Simulation summary

Formula  Symmetry  Case  Functional  Remark  net magnetization [μB/atom]
AgCo2NiF8  -  (010)-oriented slab, ≈10-Å-thick layer with the outermost F substituted by Br, indices in the ordered crystal's lattice basis  HISS  -  0.6
Rh4Ni5  -  (100)-oriented slab, parent-cubic {110} orientation, thickness of about 8 Å, with replacement of the outermost nickel by platinum  DFT-HSE06  -  1.1
tetragonal CeCoGe3  No. 107  (100) facet, slab thickness = 6.4 Å  DFT-r2SCAN  doubtful: the cell isn't fully relaxed  0.1
tetragonal TiMoCo3Pt3  No. 115  -  TM  -  0.4
cubic NaMoF6  No. 225  -  DFT-PBEsol  -  0.1
tetragonal IrCo4Al5  No. 123  (101) facet, slab thickness = 11.2 Å  BEEF-vdW  -  0.2
tetragonal Sc2FeAl4Ge2  No. 139  (100) facet, slab thickness = 8.0 Å  DFT-r2SCAN  doubtful  0.1
HfTiV2O8  Pm  -  rSCAN  -  0.2
trigonal SrCoSeO6  No. 149  (11-20) facet, slab thickness = 4.9 Å  HISS  -  0.3
tetragonal VPd2Zn  No. 123  (110) facet, slab thickness = 7.7 Å  r2SCAN+D3(BJ)  -  0.5
tetragonal Eu3Bi2S4F4  No. 139  ultrathin sheet, 2L  rVV10  -  1.6
VInF3  C2/m  -  HSEsol  -  0.5